Simulation summary

* amorphous In-Zn oxide (In:Zn = 2:1), In atom (bonded to 6 O; 2.92 Å from the defect) at an O vacancy holding two H (charge +2; as one H on metal and a hydroxyl; the missing O was bonded to 4 In; nearest metals In at 2.1 Å, In at 2.2 Å, In at 2.7 Å, In at 3.1 Å and In at 3.5 Å): LAK on r2SCAN geometries (remark: such values missed their lab check, which had only other elements; a learned potential made the glass) ¹¹⁵In quadrupole coupling C_Q (eQV_zz/h) -210 MHz
* Mo(110) with one threefold-site O atom per two top-layer Mo atoms (2×1 periodicity), surface Mo atom (bonded to O and 10 Mo, and to Cl of the adsorbate; 1.1 Å below the adsorbate-free surface's top heavy atom; one of 4 alike) beside reacted Cl2 (split into 2 × Cl (on Mo)), surface concentration Γ = 0.89 nm⁻²: r2SCAN on r2SCAN+rVV10 geometries (remark: other products may be lower) Bader atomic charge q(Mo) in the electronic ground state 0.48 e, Bader charge on core-ionised Mo, counting the hole's positive charge 0.04 e, full span of initial-state Mo 3d5/2 XPS shifts within the set of like atoms (highest − lowest) 0.11 eV
* gaseous BH(NH2)⁻, anion of: amidohydridoboron: ωB97M-V//ωB97X-D3(BJ) (remark: more diffuse functions might bind the anion more; the ion is at best metastable) multiplicity of the electronic ground state 1
* bare Si0.5Ge0.5(100), with buckled dimers (p(2×2)), reaction B2H6 → B2H5* + H*, 1.22 nm² cell, gas at 10 Pa: transition-state theory on rev-vdW-DF2//r2SCAN+rVV10 (remark: this method missed its lab check on sticking probabilities; a by-product's leaving isn't counted; a lower path may exist; one random arrangement of the alloy; other bonds change too; the product can fall back, so it assumes a further step that takes 1 s) log10 of the net rate per site in s⁻¹ at 150 °C, ignoring competing reactions 1.2, log10 of the net rate per site in s⁻¹ at 250 °C, ignoring competing reactions -1.1, log10 of the net rate per site in s⁻¹ at 350 °C, ignoring competing reactions -2.8, log10 of the net rate per site in s⁻¹ at 450 °C, ignoring competing reactions -3.9
* α-Al2O3 in R-3c, interstitial H, in the lowest form on its migration path: DFT (r2SCAN) (remark: not checked against measurements) min eig(P_ij), elastic dipole tensor, q = +1, E_F − E_VBM = 0 (positive for expansion) -0.7 eV, median eigenvalue of P_ij for q = +1 and E_F = E_v (positive = lattice expansion) 3.6 eV, largest eigenvalue of the defect force-dipole tensor at charge +1, with the Fermi level at the valence band edge (positive when the defect expands the lattice) 11.9 eV
* amorphous HfO2 with 6.7 OH per nm², reaction O-H* + HfCp(NMe2)3 → O-Hf(C5H5)(NMe2)2* + HNMe2 (HfCp(NMe2)3 = (cyclopentadienyl)tris(dimethylamido)hafnium) at a full inhibitor layer of (dimethylamino)trimethylsilane (bound by SiMe3(NMe2) + H* → SiC3H9* + C2H7N; 2.5 per nm²), less one molecule per cell,, 1.19 nm² cell: rev-vdW-DF2//r2SCAN+rVV10 (remark: not checked against measurements; one patch of a glass that a learned potential made) ΔE_TS (vs. separated reactants) -0.27 eV, activation energy from the adsorbed state 0.69 eV, increase in TS energy caused by the inhibitor, relative to the uninhibited surface, each at its best site 1.13 eV, ΔE_rxn (separated reactants → adsorbed products) -0.29 eV, energy of the separated products relative to the separated reactants -0.52 eV
* uncovered monoclinic ZrO2 (-111), ligand transfer O* + SO2Cl2 → O-SO2Cl* + Cl*, which hands Cl to a top Zr atom (originally bonded to 6 O), surface unit cell of 1.33 nm²: RPBE//r2SCAN+rVV10 (remark: not checked against measurements) pre-reaction adsorption energy, negative for a bound state 0.28 eV, reaction energy relative to the separated reactants -1.44 eV
* the gas-phase dissociative ionization e⁻ + TiF4(OMe2) → TiF4 + Me2O⁺ + 2 e⁻: r2SCAN-D4//ωB97X-D3(BJ) (remark: not checked against measurements) thermochemical reaction threshold ΔE(0 K) 10.11 eV
* aqueous reaction of H2O2 with Ge(GeH3)2(OH)-GeH3 (a model cluster for germanium) that oxidizes the Ge–Ge bond, 3 additional explicit water molecules, 1 M etchant, single-step oxidation: ωB97M-V/SMD//B3LYP-D4 (remark: this method missed its lab check) electronic energy of the entrance-channel complex relative to the separated-reactant asymptote -36.9 kJ mol⁻¹, E_elec(PC) rel. to isolated reactants -415.8 kJ mol⁻¹
* Ge(110) covered with hydrogen except at the reacting site, band of the Ge-H stretch of GeH bonded to three Ge (2 modes per cell) at the reacting site before the step SiH3* → SiH* + H2(g) (at two bonded surface atoms (Ge-SiH3 and Ge-H)), 1.4 nm² supercell: r2SCAN+rVV10 (remark: not checked against measurements; this method's intensities are noisy on Si and Ge, and weak ones by twofold or more) absolute IR intensity A per cell (E-field perpendicular to the surface) 29 km/mol
* formation of Al(N(CH3)2)I* and I* from Al(N(CH3)2)I2* on the Al3Ti(110) surface terminated by aluminum: RPBE//rev-vdW-DF2 E_TS − E_IS, with the adsorbed reactant as initial state 0.04 eV, transition-state energy relative to the gas-phase reactant -1.31 eV
* the gas-phase reaction Cu(acac)(OH2) → Cu(acac) + H2O, acac: acetylacetonato: a collision-limit estimate on PBE0-D3(BJ) (remark: not checked against measurements) log10 of the upper-bound first-order rate constant (s⁻¹) in the high-pressure limit at 200 °C 9.4, log10 of the upper-bound first-order rate constant (s⁻¹) in the high-pressure limit at 300 °C 10.6, log10 of the upper-bound first-order rate constant (s⁻¹) in the high-pressure limit at 400 °C 11.4
* gas-phase dissociation InF3(NCMe) → InF3 + MeCN, NCMe: acetonitrile: r2SCAN-D4//ωB97X-D3(BJ) (remark: not checked against measurements) ΔE_diss(0 K) 1.14 eV
* gaseous Rh(CO)2⁻, singlet, anion of: dicarbonylrhodium: ωB97X-D3(BJ) Hirshfeld charge of the rhodium atom -0.20 e, q_Hirshfeld per CO ligand -0.40 e
* SiCO glass without hydrogen (carbon content 9 at.%, represented by Si42C10O64), one CH4 molecule: r2SCAN+rVV10 (remark: not checked against measurements; the glass is a bond-switching model) median percolation barrier for permeation through 5 glass cells, each measured from the free gas 1.18 eV, gas permeation activation barrier with zero-point vibrational energy (free gas to the highest point on the easiest path through the amorphous matrix, median for 5 cells) 1.32 eV, median migration energy E_m of 5 model cells (deepest site to the peak of the lowest-barrier path across the glass) 1.55 eV, ZPE-corrected diffusion barrier (highest point on the lowest-barrier path through the glass, relative to the most stable site, median of 5 cells) 1.65 eV
* MgO, N on the O site: DD-RSH-CAM (remark: this method missed its lab check on levels) zero-phonon line for electron capture in charge state 0 4.59 eV, reorganization energy for electron capture by the q = 0 defect 1.40 eV, avg. phonon energy (e⁻ capture at q = 0) 72 meV, Huang–Rhys factor (lower bound) for electron capture in the 0 charge state 19.5, classical barrier for electron capture by multiphonon emission at a center of charge 0 1.82 eV, PL peak position for radiative electron capture by the 0 charge state 3.19 eV
* amorphous InGaZnO4 (a-InGaZnO4), O atom (bonded to 1 In, 1 Ga and 2 Zn; 3.91 Å from the defect) at interstitial H (charge -1; as a hydroxyl; nearest metals Ga at 2.2 Å, Zn at 2.3 Å, Ga at 2.7 Å, Ga at 2.7 Å and In at 3.0 Å): DFT (r2SCAN) (remark: not checked against measurements; a learned potential made the glass; metals trap two of the electrons, and in HSE06 such forms are almost never as stable as charge +1; without the cell's charged background, about 0.2 eV higher per unit of positive charge; with the core hole its sign may differ) initial-state O 1s core-level shift (CLS) from the mean O binding energy in the defect-free film 0.51 eV, initial-state chemical shift of the O 1s XPS binding energy from the same atom's defect-free value -0.20 eV
* gaseous TiI3, name: titanium triiodide: ωB97M-V without VV10//ωB97X-D3(BJ) molecular dipole moment 0.01 D
* cubic BAs in F-43m, no. 216, Co at an interstitial site: r2SCAN with HSE06 band edges (remark: a lower state may be missing) q_max (stable charge states) 1 e, lower limit of the stable charge states -1 e
* gaseous SiH3CH2SiH2Me, name: 1,3-disilabutane: ωB97X-D3(BJ) Hirshfeld partial charge on the CH3 unit -0.07 e, Hirshfeld partial charge on the SiH2 unit 0.16 e, Hirshfeld partial charge on the CH2 unit -0.16 e, Hirshfeld partial charge on the SiH3 unit 0.07 e
* reaction Pt(MeCp)* → Pt(cyclo[C(CH2)CHCHCHCH])* + H* on Si-terminated PtSi(011) (axes b < a < c): harmonic transition-state theory on r2SCAN+rVV10//rev-vdW-DF2 (remark: the same calculation in rev-vdW-DF2 missed its lab check on barriers) log10 k_f(200 °C) in s⁻¹ 7.6, log10 k_f(300 °C) in s⁻¹ 8.5, log10 k_f(400 °C) in s⁻¹ 9.1, log10 of the site-normalized backward rate constant in s⁻¹ at unit coverages, 300 °C -1.3
* ScF3(100) (6-fold coordinated site), reaction ScI2* + F* → Sc vacancy + ScFI2(g) at a top Sc atom (originally bonded to 6 F), surface unit cell of 1.62 nm²: r2SCAN+rVV10 (remark: not checked against measurements; includes a rearrangement of the surface; the vacancy's form may be peculiar to r2SCAN+rVV10) desorption energy of the etching product 4.86 eV
* reaction 1/2 IrAl(s) + AlH(CH3)2(g) → 1/2 IrAl3(s) + 1/4 C(s) + 7/4 CH4(g): RPBE//rev-vdW-DF2 (remark: this method missed its lab check, putting depositions too far uphill) reaction energy from total electronic energies -1.88 eV, Δ_rG at 200 °C, p_i = 1 bar for every gas -1.88 eV, Δ_rG at 300 °C, p_i = 1 bar for every gas -1.91 eV, Δ_rG at 400 °C, p_i = 1 bar for every gas -1.93 eV
* an O vacancy near the interface of amorphous Al2O3 on amorphous InGaZnO4, 1.4 Å into the amorphous Al2O3 from interface 2: TASK (remark: one site in one model; a metastable level in HSE06; the same calculation in HSE06 missed its lab check) (+1/0) charge transition level above the a-InGaZnO4 VBM 1.70 eV
* (2×2)-O/Ru(0001) (0.25 ML, hcp hollow), C atom (in C2H6N; bonded to 3 H and N; C-N 1.46 Å) of the adsorbed product of the step Ti(NMe2)4 → Ti(NMe2)3* + NMe2*, surface concentration Γ = 0.99 nm⁻²: RPBE ΔSCF on r2SCAN+rVV10 geometries (remark: its lab check passed, but had no case like this; the product may have lower forms) E_B(C 1s) (E_F = 0, calibrated to one experimental line) 285.47 eV
* a-SiO2 with 4.1 surface OH sites per nm², etch step (*O)3Si(OH) + H2O(g) + H2O(g) → (*O)2Si(OH)2 + *OH + H2O(g) (H2O breaking the Si-O back bond, with a second H2O as the proton's relay), Si site with initial Si-O bond lengths of 1.60, 1.63, 1.64 and 1.64 Å, cleavage of the 1.64 Å bond, 1.45 nm² surface cell: transition-state theory on HSE06-D3(BJ)//r2SCAN+rVV10 (remark: r2SCAN+rVV10 missed its lab check on barriers; a higher saddle may lie on the way; one patch of a glass that a learned potential made; one site of one small amorphous model; the surface is metastable, as it has a lower form) log10 of the rate constant in s⁻¹ for passage from the adsorbed state through the TS at 25 °C -13.9, log10 of the rate constant in s⁻¹ for passage from the adsorbed state through the TS at 250 °C -3.2, log10 of the rate constant in s⁻¹ for passage from the adsorbed state through the TS at 600 °C 2.4
* AuTe2Cl in Cmcm, no. 63, structure optimized with r2SCAN, axes chosen so that b > c > a: r2SCAN+SOC + Boltzmann transport with a constant mean free path (remark: the same calculation in r2SCAN missed its lab check; without dispersion, so weakly bound layers or chains may lie too far apart; its Fermi surface is small, so slight doping could change this greatly; so anisotropic that a polycrystal's value can lie far from the mean; numerically unsure, as it hardly conducts in one direction) apparent carrier conc. n_Hall at 295 K (from magnitude of avg. R_H) 0.0368 ×10²² cm⁻³
* Si(001)-2×1 surface without adsorbates, band of the skeletal bend at C bonded to four Si (mixed with the motion of the slab's own bonds; symmetric Si-C stretch of C bonded to four Si; one mode per cell) at the reacting site after the step SiH2Cl2(g) → SiHCl2* + H* (at the two atoms of one dimer (bare Si and bare C)), 2.4 nm² supercell: DFT-PBEsol (remark: the product may have lower forms) band position (harmonic approximation) 576 cm-1
* reaction TiF* → Ti* + F* on Si/Ti-terminated C54-TiSi2(131) (axes a < b < c): RPBE//rev-vdW-DF2 (remark: this method puts whole depositions too far uphill) reaction energy E_rxn, non-interacting separate adsorbates 0.49 eV
* intermediate in the aqueous cleavage of the Si-O bond of Si(CH2SiH3)(OH)2-OSiH3 (a cluster model of a low-k film or a silane's monolayer) by F⁻, 3 further explicit waters, etchant at 1 mol/L, associative path; at this point: adduct: B3LYP-D4/C-PCM silicon–oxygen separation along the bond to the leaving group 1.758 Å, new Si–F bond length 1.788 Å, ∠(new bond, bond to LG) 174 degrees
* tetragonal P42/nmc HfO2 with Sr substituting 3.12% of the cation sites and charge-compensating vacancies on 1.56% of the O sites, epitaxially strained to the (111) plane of the polar phase at -3% biaxial strain, in its own lowest-energy orientation, single Hf31SrO63 SQS: r2SCAN+rVV10 (remark: the tetragonal cell is distorted, and is tetragonal only on average) density ρ 10.254 g/cm^3, effective polar-mode frequency 283 cm-1
* bare Cu(111) vs. methylated a-SiO2 as a SiOCH model (2.8 nm⁻² Si-CH3, 1.4 nm⁻² OH), initial uptake of RuO4 after the inhibitor butanethiol (100 Pa; a full layer wherever it stays), precursor partial pressure 10 Pa: transition-state theory on optB88-vdW//r2SCAN+rVV10 (no better than guessing on published processes) (remark: r2SCAN+rVV10 missed its lab check on sticking probabilities; first steps on ideal surfaces, not a film's selectivity; one patch of a glass that a learned potential made; the slab may have a lower form; this approach missed its lab check on selectivity; uptake on Cu(111) is rough; uptake on SiOCH may be too low) log10 of the ratio of the uptake rate on Cu(111) to that on SiOCH at 150 °C 3.9, log10 of the ratio of the uptake rate on Cu(111) to that on SiOCH at 250 °C 3.2